Computed values

According to r²SCAN, a Si(010) slab (P2_1/m) (5.8 Å film, hydrogen-capped) has an electron affinity of 2.9 eV.

According to SCAN+rVV10, a K2PtSb2(100) slab (Cmcm) (13.8 Å film) has an electron affinity of 2.3 eV.

According to N12-SX, a RaO(110) slab (Fm-3m) (4.0 Å film) has an electron affinity of 1.0 eV.

At the r²SCAN+rVV10 level, a Sr3PbTe4(110) slab (P4/mmm) (13.1 Å film) shows an electron affinity of 2.8 eV.